Simulation summary

HfTiSi2 (Pmn21), (100) surface, 9.2 Å film by DFT (PBEsol) -> workfunction 3.78 eV
B2CTe, Sb substituting for Te in a sheet, 25% Sb by DFT (PBE) (remark: doubtful) -> workfunction 3.10 eV